At the rev-vdW-DF2//r2SCAN+rVV10 level, the reaction Si3H8(g) + H* → Si2H5* + SiH4(g) (exchange with a surface group; the molecule's Si atom gives one of its own H atoms to the leaving group, and takes the surface's) at a surface Ge atom next to Ge on Si(001) surface with a 2×1 surface unit cell and H termination (2.36 nm² surface cell) (remark: not checked against measurements) shows a precursor-state adsorption energy before reaction (negative = bound) of -0.45 eV, a reaction energy from separated reactants to separated products of -0.54 eV, an E(adsorbed products) − E(separated reactants), before desorption of -0.74 eV and a desorption energy of the gaseous product of 0.20 eV.

At the r2SCAN+rVV10 level, the reaction Si3H8(g) + H* → SiH3* + Si2H6(g) (exchange with a surface group; the molecule's Si atom gives one of its own H atoms to the leaving group, and takes the surface's) at a surface Si atom on H-passivated Si(001)-(2×1) with −3.0% biaxial in-plane strain (2.22 nm² surface cell) (remark: not checked against measurements) shows a precursor-state adsorption energy before reaction (negative = bound) of -0.38 eV, a reaction energy from separated reactants to separated products of -0.22 eV, an E(adsorbed products) − E(separated reactants), before desorption of -0.50 eV and a desorption energy of the gaseous product of 0.28 eV.

At the rev-vdW-DF2//r2SCAN+rVV10 level, the reaction CH3Cl(g) → CH3* + Cl* (dissociative adsorption; CH3 goes to the Si atom and Cl to the C atom) at an atom of a step's edge and the lower terrace's nearest (bare Si and bare C) on 4H-SiC(000-1) with bilayer-height steps and H termination away from the reaction site (2.62 nm² surface cell) (remark: not checked against measurements) shows a precursor-state adsorption energy before reaction (negative = bound) of -0.76 eV, an E(product) − E(separated reactants) of -2.54 eV and an energy change from the separated reactants to the product, at the best site located of -3.64 eV.

At the RPBE//r2SCAN+rVV10 level, the etch step (*O)3Si(OH) + SF4(g) → (*O)3SiF + SF3(OH)(g) (SF4 replacing OH) on α-cristobalite SiO2(101) with 4.9 single silanols per nm² (1.63 nm² cell) (remark: not checked against measurements) shows an adsorption energy of the unreacted molecule (negative = exothermic) of 0.05 eV, a reaction energy from the separated reactants to the separated products of -0.61 eV, a reaction energy ΔE = E(separated products) − E(separated reactants), best site found of -0.68 eV, an energy of the adsorbed products relative to the separated reactants, before desorption of -0.15 eV and a product desorption energy of -0.47 eV.